MgAuZn2 in No. 139 / DFT-LDA / density of states within about 0.2 eV of the Fermi level: 0.218 states/eV per atom / mean Fermi velocity: 10.55 10⁵ m/s